Crystal & Symmetry & Case & Functional & Remark & Hole capture cross-section σ_p at 300 K via direct multiphonon emission, defect charge q = -1 before capture [cm²] \\
\hline
cubic BAs & F-43m & Co on B's site, net spin 2 μB at charge 0 and 3 μB at charge -1 & DD-r2SCAN + one-dimensional multiphonon theory with HSE06 coupling & from an extrapolated curve; other routes probably dominate; such values missed their lab check badly, and real capture can be far faster & 1.5e-17 \\